1. SO2 (Aea2), at 1 GPa: DFT-LDA calculated minimum direct energy gap 2.905 eV
2. trigonal InPd₄Au (P3m1): r2SCAN meta-GGA density of states within about 0.2 eV of the Fermi energy 0.918 states/eV per atom, direction-averaged ωp 4.533 eV, in-plane Drude plasma frequency 4.716 eV, Drude plasma energy ħω_p along the c axis 4.143 eV, directionally averaged resistivity–mean free path product 10.87 10⁻¹⁶ Ω m², resistivity–mean free path product in the basal plane 8.895 10⁻¹⁶ Ω m²
3. tetragonal PtRh₂LuB (P4/mmm): GGA-PBEsol density of states within about 0.2 eV of the Fermi energy 0.057 states/eV per atom, shear modulus (VRH average) 90.98 GPa, E_Hill 238.7 GPa, elastic modulus C11 364.2 GPa, elastic modulus C12 139.5 GPa, elastic modulus C13 121.9 GPa
4. L21 AlNi₂Ta, cell parameters taken from HfNi₂Al: HISS calculated electronic band gap 0.00 eV [observed: unstrained AlNi2Ta (Heusler, Fm-3m): band gap 0 eV (a metal, no gap)]